Within DFT-HSE06, Sn2BiSbTe5 (P1) (P1 order with 67% unlike pairs) (remark: doubtful: it includes the strain energy of another functional's geometry) is found to have an energy per atom referenced to the Cm atomic arrangement of 3.327 meV atom⁻¹.